Simulation summary

| Compound | Symmetry | Case | Method | Result |
|---|---|---|---|---|
| Hg4SSe3 | P3m1 | -2.4% biaxial strain in the (0001) plane | PET-OMAD-S (machine-learned potential) | energy relative to the unstrained cell 7.949 meV/atom; mean in-plane stress, positive in tension -1.925 GPa |
| BaCuRuAs2 | I-4m2 | +2% uniaxial strain along [001] | DFT (PBE) | volume 22 Å³/atom |